Calculated properties

Calculations on CN/Ir(211) (surface cell area 1.09 nm²) with rev-vdW-DF2 (remark: the surface itself rearranges) yield a φ (coverage 14.6 nm⁻²) of 8.62 eV and an average QTAIM (Bader) charge per adsorbate at 14.6 nm⁻² of -0.38 e.
With transition-state theory on r2SCAN+rVV10, we obtain for the reaction [C4H7O2]* + MoCl5 → Cl* + [C4H7O2]MoCl4* at a full inhibitor layer of butanoic acid (bound by nPrCOOH + OH* → C4H7O2* + H2O; 4.5 per nm²), less one molecule per cell, on a-Al₂O₃ (7.2 OH/nm²) (1.11 nm² supercell, gas pressure 10 Pa) (remark: not checked against measurements; an unconfirmed saddle; one patch of a glass that a learned potential made; the reference layer relaxed to a lower form; the slab has a lower form; with estimated vibrations) a log₁₀ of the Arrhenius prefactor for the surface reaction starting from the adsorbed state, in s⁻¹, at 400 °C of 13.2 and a log10 k_fwd (k_fwd in s⁻¹, adsorbed reactant) at 400 °C of -1.7.